Within r2SCAN+rVV10, a single Hf adatom at a close-packed step on vicinal Pt(100) (remark: the adatom is metastable, as it's lower once it enters or rearranges the surface; the program warned about an electronic state) is found to have an E(step foot) − E(terrace) of -0.527 eV.
a single Au adatom at a close-packed step on vicinal Ag(100) was studied in DFT (PBEsol), where its E(step foot) − E(terrace) equals -0.278 eV.